| Crystal | Space group | Case | Method | Mean lateral strain ε_lat [%] |
|---|---|---|---|---|
| AlGaS6Sc2 | No. 146 | ε_[0001] = +2%, uniaxial | PBEsol | -0.547 |